With HSE06, we obtain for iridium at the palladium position (Ir_Pd) in PdTe2 (space group P-3m1) (25% Ir) an electronic density of states near the Fermi level (within about 0.4 eV) of 0.298 states/eV per atom.
With PET-OMat-S (machine-learned potential), we obtain for bismuth at the zinc position (Bi_Zn) (site 2 of 2) in cation-ordered wurtzite Zn3WN4 (1 in 12) a ΔE_sub of 2.79 eV.
Calculations on Sn5S6 (010) (space group C2/m) (5.6 Å film) with BEEF-vdW yield a surface energy of 0.64 J/m2.
Calculations on CsC2N5 (001) (space group C2/c) (9.0 Å film) with HSE06 yield a theoretical minimum direct energy gap of 5.966 eV.